We ran r²SCAN on a substitutional Pt impurity at the Lu site in lutetium orthovanadate (LuVO4) (space group No. 15) (substituted fraction x = 1/4) and found that its substitution energy E_sub is 11.46 eV.
When a substitutional Mn impurity at the Rh site in RhIr2Mo (space group No. 63) (substituted fraction x = 1/8) is calculated with r²SCAN, the substitution energy E_sub is 0.40 eV.
We ran HSE on a substitutional Sn impurity at the Ga site in GaCu2AgS4 (space group No. 121) (substituted fraction x = 1/4) and found that its substitution energy E_sub is 0.13 eV.
When a substitutional Hg impurity at the In site in AlInZnTe4 (space group No. 82) (substituted fraction x = 1/5) is calculated with PET-OMat-S (machine-learned potential), the substitution energy E_sub is 0.88 eV.